Relaxed structures from a DFT study of the reaction SiH3* → SiH2* + H* (decomposition of an adsorbed fragment; the group's H moves to a surface Ge atom that is three or more bonds from its site, and its Si atom bonds to a surface Ge atom that is two bonds from its site) at the two atoms of one dimer (Ge-SiH3 and Ge-H) on otherwise clean Ge(001)-2×1, strained by −3.0% in its plane

They can include metastable forms and reference structures, such as a clean host or a free molecule. Learned potentials proposed many of the starting structures, and made any amorphous part.

A slab (Ge112H36Si), relaxed in r2SCAN+rVV10 with the first 64 atoms held:
149
Lattice="15.5209 0 0 0 15.5209 0 0 0 25" pbc="T T F"
H 1.94 0.792 6
H 5.82 0.792 6
H 9.701 0.792 6
H 13.581 0.792 6
H 1.94 3.088 6
H 5.82 3.088 6
H 9.701 3.088 6
H 13.581 3.088 6
H 1.94 4.672 6
H 5.82 4.672 6
H 9.701 4.672 6
H 13.581 4.672 6
H 1.94 6.968 6
H 5.82 6.968 6
H 9.701 6.968 6
H 13.581 6.968 6
H 1.94 8.552 6
H 5.82 8.552 6
H 9.701 8.552 6
H 13.581 8.552 6
H 1.94 10.849 6
H 5.82 10.849 6
H 9.701 10.849 6
H 13.581 10.849 6
H 1.94 12.433 6
H 5.82 12.433 6
H 9.701 12.433 6
H 13.581 12.433 6
H 1.94 14.729 6
H 5.82 14.729 6
H 9.701 14.729 6
H 13.581 14.729 6
Ge 1.94 1.94 7.026
Ge 5.82 1.94 7.026
Ge 9.701 1.94 7.026
Ge 13.581 1.94 7.026
Ge 1.94 5.82 7.026
Ge 5.82 5.82 7.026
Ge 9.701 5.82 7.026
Ge 13.581 5.82 7.026
Ge 1.94 9.701 7.026
Ge 5.82 9.701 7.026
Ge 9.701 9.701 7.026
Ge 13.581 9.701 7.026
Ge 1.94 13.581 7.026
Ge 5.82 13.581 7.026
Ge 9.701 13.581 7.026
Ge 13.581 13.581 7.026
Ge 0 1.94 8.47
Ge 3.88 1.94 8.47
Ge 7.76 1.94 8.47
Ge 11.641 1.94 8.47
Ge 0 5.82 8.47
Ge 3.88 5.82 8.47
Ge 7.76 5.82 8.47
Ge 11.641 5.82 8.47
Ge 0 9.701 8.47
Ge 3.88 9.701 8.47
Ge 7.76 9.701 8.47
Ge 11.641 9.701 8.47
Ge 0 13.581 8.47
Ge 3.88 13.581 8.47
Ge 7.76 13.581 8.47
Ge 11.641 13.581 8.47
Ge 3.898 -0.001 9.909
Ge 7.707 0 9.917
Ge 11.653 0 9.909
Ge 15.464 0 9.915
Ge 3.93 3.879 9.912
Ge 7.744 3.878 9.902
Ge 11.696 3.878 9.914
Ge 15.499 3.881 9.908
Ge 3.891 7.76 9.906
Ge 7.716 7.761 9.91
Ge 11.665 7.76 9.905
Ge 15.463 7.761 9.918
Ge 3.931 11.642 9.912
Ge 7.745 11.643 9.903
Ge 11.697 11.642 9.914
Ge 15.5 11.641 9.908
Ge 1.922 0.001 11.273
Ge 9.681 0 11.285
Ge 1.955 3.884 11.273
Ge 9.716 3.883 11.267
Ge 1.92 7.76 11.278
Ge 9.691 7.76 11.269
Ge 1.955 11.642 11.273
Ge 9.717 11.642 11.269
Ge 5.795 -0.001 11.44
Ge 13.55 0 11.437
Ge 5.847 3.872 11.425
Ge 13.607 3.887 11.441
Ge 5.798 7.76 11.42
Ge 13.553 7.76 11.446
Ge 5.847 11.646 11.425
Ge 13.607 11.633 11.442
Ge 1.94 1.943 12.693
Ge 9.704 1.949 12.7
Ge 1.943 5.82 12.704
Ge 9.747 5.815 12.674
Ge 1.944 9.703 12.699
Ge 9.747 9.706 12.672
Ge 1.941 13.582 12.699
Ge 9.703 13.575 12.704
Ge 5.822 1.942 12.925
Ge 13.581 1.941 12.921
Ge 5.804 5.818 12.897
Ge 13.567 5.819 12.937
Ge 5.803 9.701 12.898
Ge 13.567 9.7 12.939
Ge 5.823 13.577 12.923
Ge 13.582 13.579 12.92
Ge 7.845 5.851 14.222
Ge 7.846 9.667 14.221
Ge 0.071 1.803 14.302
Ge 7.833 1.799 14.311
Ge 3.809 2.078 14.301
Ge 11.574 2.078 14.308
Ge 3.815 5.681 14.309
Ge 11.542 5.721 14.305
Ge 0.067 5.958 14.306
Ge 0.069 9.56 14.303
Ge 3.812 9.837 14.305
Ge 11.541 9.8 14.304
Ge 3.813 13.441 14.305
Ge 11.577 13.441 14.312
Ge 0.07 13.715 14.306
Ge 7.832 13.718 14.313
Ge 10.66 -0.001 15.122
Ge 0.983 3.882 15.122
Ge 2.905 7.758 15.127
Ge 0.982 11.636 15.124
Ge 2.901 15.519 15.121
Ge 8.795 3.841 15.154
Ge 8.797 11.677 15.154
Ge 11.007 7.76 15.514
Ge 8.517 7.76 15.567
Ge 0.534 0 15.973
Ge 8.292 -0.001 15.975
Ge 3.353 3.876 15.978
Ge 11.163 3.898 15.975
Ge 0.537 7.76 15.977
Ge 3.353 11.64 15.978
Ge 11.165 11.62 15.976
H 11.516 7.762 16.967
H 5.828 7.791 17.194
Si 7.266 7.769 17.58
H 7.534 6.549 18.383
H 7.569 8.977 18.388

A slab (Ge112H36Si), relaxed in r2SCAN+rVV10 with the first 64 atoms held:
149
Lattice="15.5209 0 0 0 15.5209 0 0 0 25" pbc="T T F"
H 1.94 0.792 6
H 5.82 0.792 6
H 9.701 0.792 6
H 13.581 0.792 6
H 1.94 3.088 6
H 5.82 3.088 6
H 9.701 3.088 6
H 13.581 3.088 6
H 1.94 4.672 6
H 5.82 4.672 6
H 9.701 4.672 6
H 13.581 4.672 6
H 1.94 6.968 6
H 5.82 6.968 6
H 9.701 6.968 6
H 13.581 6.968 6
H 1.94 8.552 6
H 5.82 8.552 6
H 9.701 8.552 6
H 13.581 8.552 6
H 1.94 10.849 6
H 5.82 10.849 6
H 9.701 10.849 6
H 13.581 10.849 6
H 1.94 12.433 6
H 5.82 12.433 6
H 9.701 12.433 6
H 13.581 12.433 6
H 1.94 14.729 6
H 5.82 14.729 6
H 9.701 14.729 6
H 13.581 14.729 6
Ge 1.94 1.94 7.026
Ge 5.82 1.94 7.026
Ge 9.701 1.94 7.026
Ge 13.581 1.94 7.026
Ge 1.94 5.82 7.026
Ge 5.82 5.82 7.026
Ge 9.701 5.82 7.026
Ge 13.581 5.82 7.026
Ge 1.94 9.701 7.026
Ge 5.82 9.701 7.026
Ge 9.701 9.701 7.026
Ge 13.581 9.701 7.026
Ge 1.94 13.581 7.026
Ge 5.82 13.581 7.026
Ge 9.701 13.581 7.026
Ge 13.581 13.581 7.026
Ge 0 1.94 8.47
Ge 3.88 1.94 8.47
Ge 7.76 1.94 8.47
Ge 11.641 1.94 8.47
Ge 0 5.82 8.47
Ge 3.88 5.82 8.47
Ge 7.76 5.82 8.47
Ge 11.641 5.82 8.47
Ge 0 9.701 8.47
Ge 3.88 9.701 8.47
Ge 7.76 9.701 8.47
Ge 11.641 9.701 8.47
Ge 0 13.581 8.47
Ge 3.88 13.581 8.47
Ge 7.76 13.581 8.47
Ge 11.641 13.581 8.47
Ge 3.937 0 9.914
Ge 7.748 0 9.909
Ge 11.696 0 9.916
Ge 15.503 0 9.909
Ge 3.898 3.88 9.908
Ge 7.704 3.879 9.915
Ge 11.654 3.877 9.903
Ge 15.468 3.879 9.912
Ge 3.939 7.76 9.916
Ge 7.738 7.761 9.906
Ge 11.687 7.76 9.909
Ge 15.509 7.761 9.908
Ge 3.898 11.64 9.907
Ge 7.704 11.642 9.915
Ge 11.655 11.643 9.902
Ge 15.468 11.642 9.913
Ge 1.959 0.002 11.273
Ge 9.723 0 11.282
Ge 1.922 3.881 11.274
Ge 9.684 3.882 11.271
Ge 1.962 7.762 11.278
Ge 9.715 7.76 11.268
Ge 1.922 11.64 11.274
Ge 9.685 11.636 11.27
Ge 5.85 0 11.435
Ge 13.607 0 11.441
Ge 5.791 3.888 11.439
Ge 13.55 3.873 11.426
Ge 5.847 7.76 11.444
Ge 13.601 7.761 11.423
Ge 5.791 11.634 11.439
Ge 13.55 11.648 11.426
Ge 1.938 1.941 12.699
Ge 9.693 1.945 12.703
Ge 1.938 5.82 12.701
Ge 9.661 5.818 12.677
Ge 1.938 9.703 12.703
Ge 9.66 9.702 12.678
Ge 1.937 13.581 12.696
Ge 9.694 13.573 12.698
Ge 5.813 1.942 12.916
Ge 13.576 1.943 12.924
Ge 5.831 5.82 12.936
Ge 13.593 5.817 12.901
Ge 5.831 9.702 12.934
Ge 13.592 9.704 12.899
Ge 5.814 13.58 12.918
Ge 13.576 13.578 12.926
Ge 11.557 5.846 14.24
Ge 11.557 9.678 14.24
Ge 3.809 1.804 14.305
Ge 11.566 1.796 14.312
Ge 0.066 2.075 14.304
Ge 7.817 2.076 14.307
Ge 0.064 5.675 14.306
Ge 7.856 5.729 14.297
Ge 3.812 5.962 14.307
Ge 3.814 9.561 14.307
Ge 0.062 9.839 14.306
Ge 7.855 9.791 14.297
Ge 0.067 13.439 14.304
Ge 7.821 13.444 14.303
Ge 3.807 13.72 14.304
Ge 11.564 13.729 14.31
Ge 8.732 0 15.124
Ge 2.901 3.884 15.124
Ge 0.966 7.757 15.118
Ge 2.9 11.639 15.123
Ge 0.977 15.518 15.122
Ge 10.595 3.835 15.153
Ge 10.594 11.69 15.153
Ge 8.366 7.76 15.539
Ge 10.85 7.762 15.548
Ge 3.344 0.001 15.975
Ge 11.101 0.001 15.979
Ge 0.53 3.874 15.977
Ge 8.227 3.9 15.965
Ge 3.328 7.761 15.975
Ge 0.53 11.64 15.977
Ge 8.227 11.622 15.965
H 11.483 7.762 16.949
H 6.125 7.765 17.813
Si 7.611 7.761 17.791
H 8.109 6.551 18.492
H 8.115 8.969 18.491

A slab (Ge112H36Si), relaxed in r2SCAN+rVV10 with the first 64 atoms held:
149
Lattice="15.5209 0 0 0 15.5209 0 0 0 25" pbc="T T F"
H 1.94 0.792 6
H 5.82 0.792 6
H 9.701 0.792 6
H 13.581 0.792 6
H 1.94 3.088 6
H 5.82 3.088 6
H 9.701 3.088 6
H 13.581 3.088 6
H 1.94 4.672 6
H 5.82 4.672 6
H 9.701 4.672 6
H 13.581 4.672 6
H 1.94 6.968 6
H 5.82 6.968 6
H 9.701 6.968 6
H 13.581 6.968 6
H 1.94 8.552 6
H 5.82 8.552 6
H 9.701 8.552 6
H 13.581 8.552 6
H 1.94 10.849 6
H 5.82 10.849 6
H 9.701 10.849 6
H 13.581 10.849 6
H 1.94 12.433 6
H 5.82 12.433 6
H 9.701 12.433 6
H 13.581 12.433 6
H 1.94 14.729 6
H 5.82 14.729 6
H 9.701 14.729 6
H 13.581 14.729 6
Ge 1.94 1.94 7.026
Ge 5.82 1.94 7.026
Ge 9.701 1.94 7.026
Ge 13.581 1.94 7.026
Ge 1.94 5.82 7.026
Ge 5.82 5.82 7.026
Ge 9.701 5.82 7.026
Ge 13.581 5.82 7.026
Ge 1.94 9.701 7.026
Ge 5.82 9.701 7.026
Ge 9.701 9.701 7.026
Ge 13.581 9.701 7.026
Ge 1.94 13.581 7.026
Ge 5.82 13.581 7.026
Ge 9.701 13.581 7.026
Ge 13.581 13.581 7.026
Ge 0 1.94 8.47
Ge 3.88 1.94 8.47
Ge 7.76 1.94 8.47
Ge 11.641 1.94 8.47
Ge 0 5.82 8.47
Ge 3.88 5.82 8.47
Ge 7.76 5.82 8.47
Ge 11.641 5.82 8.47
Ge 0 9.701 8.47
Ge 3.88 9.701 8.47
Ge 7.76 9.701 8.47
Ge 11.641 9.701 8.47
Ge 0 13.581 8.47
Ge 3.88 13.581 8.47
Ge 7.76 13.581 8.47
Ge 11.641 13.581 8.47
Ge 3.896 -0.001 9.908
Ge 7.705 0 9.917
Ge 11.652 -0.001 9.91
Ge 15.462 0 9.915
Ge 3.932 3.879 9.912
Ge 7.746 3.879 9.902
Ge 11.698 3.878 9.914
Ge 15.502 3.881 9.908
Ge 3.891 7.76 9.906
Ge 7.714 7.761 9.91
Ge 11.664 7.76 9.905
Ge 15.461 7.761 9.917
Ge 3.932 11.642 9.912
Ge 7.747 11.643 9.903
Ge 11.699 11.642 9.914
Ge 15.503 11.641 9.908
Ge 1.92 0.001 11.273
Ge 9.678 -0.001 11.285
Ge 1.957 3.883 11.274
Ge 9.718 3.882 11.268
Ge 1.919 7.761 11.277
Ge 9.688 7.76 11.268
Ge 1.958 11.642 11.274
Ge 9.719 11.641 11.269
Ge 5.793 0 11.439
Ge 13.549 0 11.437
Ge 5.849 3.872 11.425
Ge 13.609 3.887 11.441
Ge 5.797 7.76 11.42
Ge 13.552 7.76 11.446
Ge 5.849 11.646 11.425
Ge 13.61 11.633 11.441
Ge 1.94 1.942 12.696
Ge 9.706 1.948 12.701
Ge 1.943 5.821 12.704
Ge 9.748 5.816 12.674
Ge 1.942 9.703 12.7
Ge 9.748 9.706 12.672
Ge 1.942 13.583 12.7
Ge 9.707 13.574 12.706
Ge 5.822 1.942 12.924
Ge 13.584 1.941 12.921
Ge 5.804 5.818 12.897
Ge 13.569 5.819 12.937
Ge 5.804 9.701 12.898
Ge 13.569 9.701 12.938
Ge 5.824 13.577 12.922
Ge 13.584 13.578 12.92
Ge 7.845 5.852 14.224
Ge 7.846 9.666 14.222
Ge 0.072 1.802 14.305
Ge 7.832 1.795 14.31
Ge 3.811 2.078 14.301
Ge 11.578 2.078 14.309
Ge 3.816 5.679 14.309
Ge 11.545 5.721 14.304
Ge 0.068 5.958 14.306
Ge 0.07 9.559 14.305
Ge 3.813 9.838 14.306
Ge 11.544 9.799 14.303
Ge 3.816 13.44 14.305
Ge 11.581 13.442 14.314
Ge 0.07 13.716 14.306
Ge 7.83 13.722 14.313
Ge 10.664 -0.001 15.122
Ge 0.979 3.881 15.126
Ge 2.911 7.758 15.128
Ge 0.981 11.637 15.123
Ge 2.904 15.519 15.12
Ge 8.794 3.839 15.15
Ge 8.793 11.678 15.151
Ge 11.01 7.76 15.513
Ge 8.521 7.759 15.567
Ge 0.537 -0.001 15.974
Ge 8.295 -0.001 15.977
Ge 3.351 3.875 15.978
Ge 11.161 3.898 15.974
Ge 0.541 7.759 15.977
Ge 3.352 11.64 15.977
Ge 11.16 11.62 15.975
H 11.516 7.762 16.967
H 5.88 7.773 17.303
Si 7.335 7.767 17.619
H 7.653 6.554 18.414
H 7.664 8.981 18.407

A slab (Ge112H38Si), relaxed in r2SCAN+rVV10 with the first 64 atoms held:
151
Lattice="15.5209 0 0 0 15.5209 0 0 0 25" pbc="T T F"
H 1.94 0.792 6
H 5.82 0.792 6
H 9.701 0.792 6
H 13.581 0.792 6
H 1.94 3.088 6
H 5.82 3.088 6
H 9.701 3.088 6
H 13.581 3.088 6
H 1.94 4.672 6
H 5.82 4.672 6
H 9.701 4.672 6
H 13.581 4.672 6
H 1.94 6.968 6
H 5.82 6.968 6
H 9.701 6.968 6
H 13.581 6.968 6
H 1.94 8.552 6
H 5.82 8.552 6
H 9.701 8.552 6
H 13.581 8.552 6
H 1.94 10.849 6
H 5.82 10.849 6
H 9.701 10.849 6
H 13.581 10.849 6
H 1.94 12.433 6
H 5.82 12.433 6
H 9.701 12.433 6
H 13.581 12.433 6
H 1.94 14.729 6
H 5.82 14.729 6
H 9.701 14.729 6
H 13.581 14.729 6
Ge 1.94 1.94 7.026
Ge 5.82 1.94 7.026
Ge 9.701 1.94 7.026
Ge 13.581 1.94 7.026
Ge 1.94 5.82 7.026
Ge 5.82 5.82 7.026
Ge 9.701 5.82 7.026
Ge 13.581 5.82 7.026
Ge 1.94 9.701 7.026
Ge 5.82 9.701 7.026
Ge 9.701 9.701 7.026
Ge 13.581 9.701 7.026
Ge 1.94 13.581 7.026
Ge 5.82 13.581 7.026
Ge 9.701 13.581 7.026
Ge 13.581 13.581 7.026
Ge 0 1.94 8.47
Ge 3.88 1.94 8.47
Ge 7.76 1.94 8.47
Ge 11.641 1.94 8.47
Ge 0 5.82 8.47
Ge 3.88 5.82 8.47
Ge 7.76 5.82 8.47
Ge 11.641 5.82 8.47
Ge 0 9.701 8.47
Ge 3.88 9.701 8.47
Ge 7.76 9.701 8.47
Ge 11.641 9.701 8.47
Ge 0 13.581 8.47
Ge 3.88 13.581 8.47
Ge 7.76 13.581 8.47
Ge 11.641 13.581 8.47
Ge 7.707 -0.001 9.924
Ge 15.464 0 9.918
Ge 3.929 3.882 9.922
Ge 7.736 3.88 9.913
Ge 11.662 3.886 9.931
Ge 15.487 3.88 9.91
Ge 11.679 7.743 9.891
Ge 3.899 7.753 9.899
Ge 7.713 7.757 9.906
Ge 15.486 7.758 9.908
Ge 7.74 11.645 9.901
Ge 15.517 11.645 9.903
Ge 3.929 11.65 9.905
Ge 11.71 11.656 9.889
Ge 3.902 15.517 9.92
Ge 11.638 15.514 9.922
Ge 9.705 7.71 11.234
Ge 9.739 11.68 11.226
Ge 1.918 0.003 11.284
Ge 1.942 3.887 11.272
Ge 9.685 3.902 11.319
Ge 1.934 7.763 11.274
Ge 1.962 11.639 11.277
Ge 9.667 15.489 11.318
Ge 13.546 0.004 11.44
Ge 13.585 3.885 11.442
Ge 5.795 7.748 11.417
Ge 13.576 7.746 11.42
Ge 5.836 11.656 11.419
Ge 13.613 11.651 11.413
Ge 5.849 3.887 11.452
Ge 5.803 15.51 11.463
Ge 9.838 9.697 12.516
Ge 1.938 1.95 12.701
Ge 9.695 1.934 12.709
Ge 1.961 5.819 12.683
Ge 2.018 9.705 12.686
Ge 1.931 13.579 12.706
Ge 9.663 5.84 12.763
Ge 9.624 13.543 12.751
Ge 5.819 1.943 12.936
Ge 13.572 1.943 12.932
Ge 5.795 5.831 12.946
Ge 13.526 5.824 12.935
Ge 5.8 9.702 12.859
Ge 13.619 9.704 12.87
Ge 13.582 13.576 12.918
Ge 5.84 13.566 12.963
Ge 7.95 9.715 13.932
Ge 0.063 5.859 14.247
Ge 0.112 9.682 14.233
Ge 11.587 9.698 14.187
Ge 0.067 1.802 14.31
Ge 7.835 1.812 14.32
Ge 3.805 2.078 14.314
Ge 11.563 2.09 14.324
Ge 3.768 5.718 14.299
Ge 11.507 5.738 14.336
Ge 3.829 9.8 14.309
Ge 3.808 13.443 14.309
Ge 11.549 13.541 14.278
Ge 0.061 13.731 14.323
Ge 7.773 5.934 14.409
Ge 7.822 13.618 14.429
Ge 2.894 15.518 15.129
Ge 10.603 0.044 15.174
Ge 1.022 3.845 15.16
Ge 8.782 3.87 15.205
Ge 1.049 11.695 15.159
Ge 3.277 7.761 15.51
Ge 10.963 7.789 15.523
Ge 10.889 11.576 15.539
Ge 0.796 7.769 15.554
Ge 8.484 8.007 15.581
Ge 8.403 11.463 15.56
Ge 0.525 0.011 15.983
Ge 3.392 3.9 15.976
Ge 11.162 3.902 15.993
Ge 3.419 11.625 15.975
Ge 8.247 15.519 16.012
H 11.538 7.876 16.947
H 11.519 11.546 16.942
H 0.165 7.785 16.955
H 3.781 7.752 16.965
H 6.155 9.692 17.021
Si 7.644 9.722 17.094
H 8.049 9.727 18.528

A slab (Ge112H36Si), relaxed in r2SCAN+rVV10 with the first 64 atoms held:
149
Lattice="15.5209 0 0 0 15.5209 0 0 0 25" pbc="T T F"
H 1.94 0.792 6
H 5.82 0.792 6
H 9.701 0.792 6
H 13.581 0.792 6
H 1.94 3.088 6
H 5.82 3.088 6
H 9.701 3.088 6
H 13.581 3.088 6
H 1.94 4.672 6
H 5.82 4.672 6
H 9.701 4.672 6
H 13.581 4.672 6
H 1.94 6.968 6
H 5.82 6.968 6
H 9.701 6.968 6
H 13.581 6.968 6
H 1.94 8.552 6
H 5.82 8.552 6
H 9.701 8.552 6
H 13.581 8.552 6
H 1.94 10.849 6
H 5.82 10.849 6
H 9.701 10.849 6
H 13.581 10.849 6
H 1.94 12.433 6
H 5.82 12.433 6
H 9.701 12.433 6
H 13.581 12.433 6
H 1.94 14.729 6
H 5.82 14.729 6
H 9.701 14.729 6
H 13.581 14.729 6
Ge 1.94 1.94 7.026
Ge 5.82 1.94 7.026
Ge 9.701 1.94 7.026
Ge 13.581 1.94 7.026
Ge 1.94 5.82 7.026
Ge 5.82 5.82 7.026
Ge 9.701 5.82 7.026
Ge 13.581 5.82 7.026
Ge 1.94 9.701 7.026
Ge 5.82 9.701 7.026
Ge 9.701 9.701 7.026
Ge 13.581 9.701 7.026
Ge 1.94 13.581 7.026
Ge 5.82 13.581 7.026
Ge 9.701 13.581 7.026
Ge 13.581 13.581 7.026
Ge 0 1.94 8.47
Ge 3.88 1.94 8.47
Ge 7.76 1.94 8.47
Ge 11.641 1.94 8.47
Ge 0 5.82 8.47
Ge 3.88 5.82 8.47
Ge 7.76 5.82 8.47
Ge 11.641 5.82 8.47
Ge 0 9.701 8.47
Ge 3.88 9.701 8.47
Ge 7.76 9.701 8.47
Ge 11.641 9.701 8.47
Ge 0 13.581 8.47
Ge 3.88 13.581 8.47
Ge 7.76 13.581 8.47
Ge 11.641 13.581 8.47
Ge 15.462 0 9.916
Ge 3.928 3.883 9.922
Ge 7.736 3.88 9.91
Ge 11.663 3.886 9.93
Ge 15.488 3.881 9.91
Ge 11.678 7.744 9.891
Ge 3.895 7.752 9.9
Ge 7.712 7.758 9.907
Ge 15.483 7.758 9.909
Ge 3.93 11.649 9.906
Ge 7.743 11.645 9.903
Ge 15.518 11.644 9.904
Ge 11.711 11.657 9.889
Ge 3.904 15.518 9.918
Ge 7.71 15.519 9.925
Ge 11.636 15.514 9.923
Ge 9.705 7.709 11.236
Ge 9.743 11.683 11.232
Ge 1.919 0.002 11.278
Ge 1.941 3.887 11.276
Ge 9.685 3.901 11.316
Ge 1.93 7.763 11.279
Ge 1.961 11.637 11.281
Ge 9.668 15.485 11.324
Ge 13.545 0.006 11.437
Ge 5.85 3.885 11.449
Ge 13.586 3.883 11.441
Ge 5.792 7.747 11.415
Ge 13.573 7.744 11.421
Ge 5.838 11.661 11.419
Ge 13.614 11.653 11.413
Ge 5.804 15.511 11.46
Ge 9.84 9.7 12.52
Ge 1.939 1.945 12.699
Ge 9.696 1.935 12.708
Ge 1.968 5.823 12.694
Ge 2.029 9.699 12.697
Ge 1.93 13.581 12.702
Ge 9.661 5.838 12.761
Ge 9.615 13.536 12.768
Ge 5.82 1.942 12.934
Ge 13.572 1.943 12.932
Ge 5.799 5.829 12.943
Ge 13.521 5.822 12.934
Ge 5.802 9.703 12.852
Ge 13.616 9.704 12.869
Ge 13.584 13.579 12.915
Ge 5.839 13.57 12.963
Ge 7.948 9.709 13.931
Ge 0.102 9.667 14.24
Ge 11.595 9.71 14.2
Ge 0.067 1.798 14.306
Ge 7.834 1.808 14.317
Ge 3.808 2.079 14.312
Ge 11.563 2.094 14.322
Ge 3.781 5.71 14.304
Ge 11.503 5.736 14.334
Ge 0.05 5.864 14.258
Ge 3.845 9.81 14.314
Ge 3.805 13.444 14.304
Ge 11.561 13.531 14.287
Ge 0.061 13.733 14.317
Ge 7.773 5.936 14.408
Ge 7.809 13.623 14.442
Ge 2.894 -0.001 15.126
Ge 1.022 3.845 15.146
Ge 1.041 11.69 15.143
Ge 10.612 0.041 15.16
Ge 8.776 3.869 15.2
Ge 3.313 7.762 15.51
Ge 10.966 7.789 15.518
Ge 0.805 7.766 15.58
Ge 8.487 8.005 15.583
Ge 8.38 11.46 15.562
Ge 10.89 11.58 15.58
Ge 0.526 0.009 15.981
Ge 8.258 0.003 16.015
Ge 3.387 3.894 15.978
Ge 11.151 3.903 15.994
Ge 3.408 11.633 15.974
H 11.539 7.86 16.944
H 3.821 7.749 16.962
H 6.143 9.665 17.028
Si 7.632 9.714 17.096
H 8.043 9.721 18.528

A slab (Ge112H36Si), relaxed in r2SCAN+rVV10 with the first 64 atoms held:
149
Lattice="15.5209 0 0 0 15.5209 0 0 0 25" pbc="T T F"
H 1.94 0.792 6
H 5.82 0.792 6
H 9.701 0.792 6
H 13.581 0.792 6
H 1.94 3.088 6
H 5.82 3.088 6
H 9.701 3.088 6
H 13.581 3.088 6
H 1.94 4.672 6
H 5.82 4.672 6
H 9.701 4.672 6
H 13.581 4.672 6
H 1.94 6.968 6
H 5.82 6.968 6
H 9.701 6.968 6
H 13.581 6.968 6
H 1.94 8.552 6
H 5.82 8.552 6
H 9.701 8.552 6
H 13.581 8.552 6
H 1.94 10.849 6
H 5.82 10.849 6
H 9.701 10.849 6
H 13.581 10.849 6
H 1.94 12.433 6
H 5.82 12.433 6
H 9.701 12.433 6
H 13.581 12.433 6
H 1.94 14.729 6
H 5.82 14.729 6
H 9.701 14.729 6
H 13.581 14.729 6
Ge 1.94 1.94 7.026
Ge 5.82 1.94 7.026
Ge 9.701 1.94 7.026
Ge 13.581 1.94 7.026
Ge 1.94 5.82 7.026
Ge 5.82 5.82 7.026
Ge 9.701 5.82 7.026
Ge 13.581 5.82 7.026
Ge 1.94 9.701 7.026
Ge 5.82 9.701 7.026
Ge 9.701 9.701 7.026
Ge 13.581 9.701 7.026
Ge 1.94 13.581 7.026
Ge 5.82 13.581 7.026
Ge 9.701 13.581 7.026
Ge 13.581 13.581 7.026
Ge 0 1.94 8.47
Ge 3.88 1.94 8.47
Ge 7.76 1.94 8.47
Ge 11.641 1.94 8.47
Ge 0 5.82 8.47
Ge 3.88 5.82 8.47
Ge 7.76 5.82 8.47
Ge 11.641 5.82 8.47
Ge 0 9.701 8.47
Ge 3.88 9.701 8.47
Ge 7.76 9.701 8.47
Ge 11.641 9.701 8.47
Ge 0 13.581 8.47
Ge 3.88 13.581 8.47
Ge 7.76 13.581 8.47
Ge 11.641 13.581 8.47
Ge 3.907 0.003 9.923
Ge 7.714 0.003 9.928
Ge 11.628 0.007 9.923
Ge 15.458 0 9.921
Ge 3.926 3.874 9.906
Ge 7.741 3.877 9.891
Ge 11.717 3.866 9.892
Ge 15.513 3.881 9.908
Ge 3.897 7.765 9.905
Ge 7.727 7.764 9.908
Ge 11.684 7.774 9.888
Ge 15.475 7.76 9.921
Ge 3.937 11.639 9.927
Ge 7.745 11.641 9.911
Ge 11.663 11.632 9.934
Ge 15.492 11.639 9.916
Ge 9.734 3.835 11.209
Ge 9.723 7.814 11.237
Ge 9.669 0.024 11.332
Ge 1.962 3.883 11.28
Ge 1.93 7.757 11.282
Ge 1.952 11.641 11.276
Ge 9.688 11.623 11.318
Ge 1.918 15.517 11.276
Ge 13.532 0.003 11.436
Ge 5.838 3.857 11.409
Ge 13.616 3.877 11.427
Ge 5.804 7.78 11.413
Ge 13.558 7.764 11.436
Ge 13.586 11.627 11.445
Ge 5.81 0.009 11.468
Ge 5.858 11.643 11.456
Ge 9.835 5.813 12.497
Ge 1.917 1.939 12.695
Ge 9.625 1.99 12.747
Ge 1.97 5.819 12.715
Ge 1.926 9.701 12.698
Ge 9.672 9.677 12.748
Ge 1.935 13.579 12.707
Ge 9.673 13.583 12.711
Ge 13.538 1.942 12.947
Ge 5.812 5.818 12.864
Ge 13.584 5.81 12.936
Ge 13.545 13.577 12.939
Ge 5.839 1.964 12.981
Ge 5.836 9.69 12.963
Ge 13.534 9.689 12.973
Ge 5.85 13.587 12.97
Ge 7.96 5.802 13.932
Ge 11.527 5.691 14.218
Ge 0.048 1.798 14.305
Ge 3.786 2.071 14.297
Ge 11.514 2.16 14.305
Ge 3.851 5.67 14.325
Ge 0.082 5.95 14.3
Ge 0.057 9.551 14.307
Ge 3.797 9.832 14.298
Ge 11.499 9.78 14.331
Ge 3.812 13.433 14.312
Ge 11.534 13.415 14.315
Ge 0.05 13.709 14.301
Ge 7.877 13.656 14.338
Ge 7.831 1.99 14.428
Ge 7.842 9.659 14.371
Ge 10.568 0.018 15.118
Ge 0.984 3.869 15.132
Ge 2.909 7.748 15.127
Ge 0.972 11.632 15.127
Ge 2.886 15.511 15.129
Ge 10.909 7.691 15.534
Ge 8.579 4.113 15.631
Ge 8.444 7.541 15.614
Ge 8.572 11.661 15.652
Ge 8.261 0.027 15.997
Ge 3.35 3.864 15.991
Ge 11.089 3.97 16.045
Ge 0.543 7.745 15.984
Ge 3.336 11.632 15.985
Ge 0.517 15.511 15.977
Ge 11.081 11.619 16.055
H 6.096 5.823 16.945
H 11.508 7.615 16.949
H 7.793 11.657 16.985
Si 7.581 5.8 17.091
H 7.913 5.854 18.543
